DFT results

When a sheet of γ-H4NI (1-layer) is calculated with HSE06+D3, the ionization potential (IP) is 7.4 eV.

We ran GGA-PBEsol on the (100) surface of RbSr2TaO5 [Immm] (8.0 Å film) and found that its ionization potential (IP) is 3.6 eV.

We ran optB86b-vdW on the (010) surface of SiGe2N4 [P21/m] (4.5 Å film) and found that its ionization potential (IP) is 6.1 eV.

When SnSiGe2(0 1 0) surface [#26] (7.1 Å film with H-terminated surfaces) is calculated with LAK, the ionization potential (IP) is 4.5 eV.

When the (11-20) surface of BaZnSn [P63/mmc] (4.6 Å film) is calculated with r²SCAN, the ionization potential (IP) is 3.1 eV.

We ran HSE on Ruddlesden-Popper Sr2TiO4(1 0 0) surface (film 7.7 angstroms in thickness) and found that its ionization potential (IP) is 4.8 eV.

We ran PBEsol+D3(BJ) on the (11-20) surface plane of sodium lithium beryllium phosphide NaLiBe2P2 [#164] (film 9.1 angstroms in thickness) and found that its ionization potential (IP) is 4.6 eV.

When the (100) surface of InAlSe2 [P-1] (14.8 Å film) is calculated with GGA-PBEsol, the ionization potential (IP) is 4.9 eV.

We ran r²SCAN on the (001) surface of SrSnF6 [Fm-3m] (8.7 Å film) and found that its ionization potential (IP) is 9.7 eV.

We ran HSE on a (11-20) film of Rb-Na-Tl-Bi compound RbNaTlBi (approximately 11 Å thick, indexed in the unit cell of the ordered structure) and found that its ionization potential (IP) is 3.1 eV.

When a sheet of Sb6S2Se2Te5 [C2/m] (1 layer) is calculated with GAM, the ionization potential (IP) is 4.9 eV.

We ran HSE on the (11-20) surface of In4P3Sb [R3m] (4.3 Å film) and found that its ionization potential (IP) is 5.6 eV.

When a sheet of MnTe2S6 [#12] (N = 2 layers) is calculated with HSE, the ionization potential (IP) is 5.9 eV.

We ran HSE on CsRbBr2F2(1 0 0) surface [#107] (film 6.2 angstroms in thickness) and found that its ionization potential (IP) is 5.4 eV.

When the (110) surface of Ba2AuP [Fm-3m] (13.8 Å film) is calculated with r²SCAN, the ionization potential (IP) is 3.0 eV.

When Al2CO(1 1 0) surface [#122] (film 9.4 angstroms in thickness) is calculated with rVV10, the ionization potential (IP) is 5.2 eV.

We ran HISS on orthorhombic AgGaS2(0 1 0) surface (film 4.0 angstroms in thickness) and found that its ionization potential (IP) is 7.2 eV.

When the (1 0 0) surface plane of potassium thorium gold telluride K2ThAu2Te4 [#12] (film 8.1 angstroms in thickness) is calculated with MS-B86bl, the ionization potential (IP) is 4.2 eV.

When the (0 1 0) surface plane of thallium selenide Tl2Se3 [#15] (film 9.4 angstroms in thickness) is calculated with HSE, the ionization potential (IP) is 5.0 eV.

When a sheet of Hf3Zr2S2Se8 [#8] (N = 2 layers) is calculated with TM, the ionization potential (IP) is 5.8 eV.

We ran GGA-PBEsol on Ga4AlP3Sb2(0 1 0) surface [#8] (film 4.0 angstroms in thickness) and found that its ionization potential (IP) is 5.3 eV.

When the (1 1 0) surface plane of beryllium cadmium oxide BeCd2O3 [#36] (film 5.0 angstroms in thickness) is calculated with r2SCAN+D3(BJ)-ATM, the ionization potential (IP) is 5.6 eV.

We ran LDA on Mg5S4Se(1 0 0) surface [#139] (film 7.4 angstroms in thickness) and found that its ionization potential (IP) is 4.8 eV.

We ran HSE on the (11-20) surface of La5As4Bi [R-3m] (8.7 Å film) and found that its ionization potential (IP) is 3.6 eV.